Computed values

Calculations on the (010) surface of Pb4SnSe2Te3 (C2/m) (6.7 Å film) with HISS (remark: doubtful) yield a work function of 4.2 eV.
With TM, we obtain for the (10-10) surface of kotulskite (PdTe) (P63/mmc) (14.4 Å film) a work function of 4.8 eV.
With v2-sregTM, we obtain for the Co2RuTa (100) surface (I4/mmm) (7.4 Å thin film) a work function of 4.6 eV.
Calculations on the CuSc2Y (110) surface (Cmcm) (12.7 Å thin film) with HSE06 yield a work function of 3.4 eV.
With PBEsol, we obtain for the (10-10) surface of Nb6CN2 (P-31m) (13.8 Å film) a work function of 3.7 eV.
Calculations on the NbHf2Sc3N6 (010) surface (C2/m) (14.1 Å thin film) with r²SCAN yield a work function of 2.9 eV.
With HSE06, we obtain for the AuMoTi2 (110) surface (P4/mmm) (4.5 Å thin film) a work function of 4.2 eV.
With PBEsol, we obtain for the Cu2AuMg (100) surface (I4/mmm) (7.7 Å thin film) a work function of 4.2 eV.